Calculated properties

K4SeS [P4/mmm] / LDA / B0 22 GPa
PdPtTe2 [R3m] / PET-OMAD-S (machine-learned potential) / B0 73 GPa
tetragonal ordered Ga0.2Al0.8As [I-4] / GGA-PBEsol / B0 72 GPa
rhombohedral SnZnBr6 [R3] / PBE+D3(BJ) / B0 15 GPa
trigonal LiSbTe2 [P-3m1] / PET-MAD-S 1.6 (machine-learned potential) / B0 30 GPa
cubic PbZrBa2O6 [Fm-3m] / MACE-MPA-0+D3(BJ) (machine-learned potential) / B0 135 GPa
InAl3O6 [R3] / MACE-MPA-0 (machine-learned potential) / B0 202 GPa
tetragonal Si2GeC [P-4m2] / GFN1-xTB (tight binding) / B0 125 GPa